{"compound": "LaYAl2O6", "space_group": "R32", "system": "neutral aluminum vacancy (V(Al)), 40-atom cell", "method": "PW91", "net magnetic moment of the simulation cell (spin only) [μB]": 2.994, "highest spin moment of any atom [μB]": 0.415}
{"compound": "ordered Ba0.5Ca0.5AlGa3", "space_group": "C222", "method": "MACE-MPA-0 (machine-learned potential)", "mean atomic volume [Å³/atom]": 22}